First-principles data

YCo2P2 (I4/mmm) / DFT-HSE06 / lowest q = 0 optical phonon frequency ν_opt (minus sign if imaginary) 173.4 1/cm
ordered GeAs0.25P0.75 (I4mm), under 3 GPa / DFT-PBEsol / lowest q = 0 optical phonon frequency ν_opt (minus sign if imaginary) 71.63 1/cm
ordered In0.5Ga0.5As0.25P0.5Sb0.25 (P2), under 0.5 GPa / DFT-PBEsol / lowest q = 0 optical phonon frequency ν_opt (minus sign if imaginary) 50.63 1/cm
ordered Cd0.25Zn0.75Se (P-4m2) / DFT-HSE06 / lowest q = 0 optical phonon frequency ν_opt (minus sign if imaginary) 47.33 1/cm
Pd2Zn3 (P-3m1) / optB88-vdW (remark: doubtful: the pseudopotential, basis or grid may have caused an error) / lowest q = 0 optical phonon frequency ν_opt (minus sign if imaginary) 99.42 1/cm
Sr2SbCl (R-3m) / DFT-PBEsol / lowest q = 0 optical phonon frequency ν_opt (minus sign if imaginary) 71.34 1/cm
Cs2SrCdBi2 (P-4m2), in the unit cell of Cs2SrMgBi2 / DFT-r2SCAN / lowest q = 0 optical phonon frequency ν_opt (minus sign if imaginary) 37.08 1/cm
Li2TiI6 (R-3), in the unit cell of Li2HfI6 / HSE06+D3 / lowest q = 0 optical phonon frequency ν_opt (minus sign if imaginary) 42.88 1/cm